Simulation summary

PBEsol+DMFT predicts that Hf4Ir4Co4ZnIn3 (space group P-43m, cubic) has a largest lasting moment of a d shell in the paramagnet of 0.615 μB, a largest instantaneous moment of a d shell of 1.490 μB and a mass enhancement of the quasiparticles of 1.994. PBEsol+DMFT predicts that Sr2TiRuO6 (space group Fm-3m, cubic) has a largest lasting moment of a d shell in the paramagnet of 1.535 μB and a largest instantaneous moment of a d shell of 1.980 μB. PBEsol+DMFT gives Cr at the Fe position in FePd3 (space group P63/mmc, hexagonal) (1 out of 6) a largest lasting moment of a d shell in the paramagnet of 4.053 μB and a largest instantaneous moment of a d shell of 4.191 μB. PBEsol+DMFT gives D019 Ti3Sn (space group P63/mmc, hexagonal) a largest lasting moment of a d shell in the paramagnet of 0.265 μB and a largest instantaneous moment of a d shell of 1.692 μB. PBEsol+DMFT predicts that the (001) surface of CoNi2 (space group I41/amd) (5.2 Å film) has a largest lasting moment of a d shell in the paramagnet of 1.811 μB and a largest instantaneous moment of a d shell of 1.933 μB. PBEsol+DMFT predicts that Sn at the As position in Pt5NiAs (space group Pmmm, orthorhombic) (1 out of 4) has a largest lasting moment of a d shell in the paramagnet of 0.533 μB and a largest instantaneous moment of a d shell of 1.064 μB. PBEsol+DMFT gives marcasite-type CoSe2(010) (11.4 Å thick) a largest lasting moment of a d shell in the paramagnet of 0.331 μB, a largest instantaneous moment of a d shell of 1.445 μB and a mass enhancement of the quasiparticles of 1.507. PBEsol+DMFT predicts that MgPd5Te (space group P4/mmm) has a largest lasting moment of a d shell in the paramagnet of 0.016 μB and a largest instantaneous moment of a d shell of 0.611 μB. PBEsol+DMFT predicts that Ir2MnTe6(010) (space group C2/m, monoclinic) (4.0 Å thick) has a largest lasting moment of a d shell in the paramagnet of 4.025 μB and a largest instantaneous moment of a d shell of 4.104 μB. PBEsol+DMFT gives IrCo4(101) (space group I4/m, tetragonal) (8.9 Å thick) a largest lasting moment of a d shell in the paramagnet of 1.330 μB, a largest instantaneous moment of a d shell of 1.807 μB and a mass enhancement of the quasiparticles of 2.635. PBEsol+DMFT predicts that Cr3GeC (space group Cmcm, orthorhombic) has a largest lasting moment of a d shell in the paramagnet of 0.867 μB and a largest instantaneous moment of a d shell of 2.143 μB. PBEsol+DMFT gives Fe at the Pt position in Li2PtH6 (space group Fm-3m, cubic) (1 out of 8) a largest lasting moment of a d shell in the paramagnet of 2.150 μB and a largest instantaneous moment of a d shell of 2.377 μB. PBEsol+DMFT predicts that CoNi3Cu3 (space group Cm) has a largest lasting moment of a d shell in the paramagnet of 0.940 μB, a largest instantaneous moment of a d shell of 1.641 μB and a mass enhancement of the quasiparticles of 2.262. PBEsol+DMFT gives Pb at the vanadium position in 1T-VSe2 (11.1% Pb substitution) a largest lasting moment of a d shell in the paramagnet of 0.702 μB and a largest instantaneous moment of a d shell of 2.021 μB. PBEsol+DMFT predicts that Fe4Co6AlGa (space group C2/m) has a largest lasting moment of a d shell in the paramagnet of 2.476 μB and a largest instantaneous moment of a d shell of 2.714 μB. PBEsol+DMFT gives MoGeO2 (space group R-3m, rhombohedral) a largest lasting moment of a d shell in the paramagnet of 0.134 μB, a largest instantaneous moment of a d shell of 1.634 μB and a mass enhancement of the quasiparticles of 1.127.